Computed values

According to r²SCAN+rVV10, HfO2 with the monoclinic P21/c crystal structure (clamped to the polar phase's (111) plane at +1% biaxial strain, in its own lowest orientation) (remark: not checked against measurements) has an energy relative to the polar Pca21 film of 25.1 meV per formula unit.
According to r2SCAN, antipolar orthorhombic (Pbca) HfO2 with Al on 6.25% of the cation sites and compensating vacancies on 1.56% of the O sites (clamped to the polar phase's (111) plane at +1% biaxial strain, in its own lowest orientation, one quasi-random Hf30Al2O63 cell) (remark: not checked against measurements) has an energy relative to the polar Pca21 film of 7.5 meV per formula unit.
At the HSE06 on r²SCAN+rVV10 geometries level, Ce-doped monoclinic HfO2 (P21/c) with 6.25% of cation sites substituted (clamped to the polar phase's (111) plane at -1% biaxial strain, in its own lowest orientation, one quasi-random Hf30Ce2O64 cell) (remark: not checked against measurements; the monoclinic phase is strongly distorted) shows an energy relative to the polar Pca21 film of -0.4 meV per formula unit.